First-principles data

1. Co substituting for Al at the Al3Sc(111)/Ta-terminated WC-type TaN(0001) coincidence interface, one solute per 0.87 nm² of interface, lattice-matched at 1:4 surface cells with a 0° twist, mismatch strain of -1.6% and -1.6% taken up by TaN: RPBE (remark: not checked against measurements; an idealized interface, with no sites tried inside the TaN) ΔE_seg for the lowest-energy segregation site, bulk Al3Sc substitutional reference (negative = attractive) 0.44 eV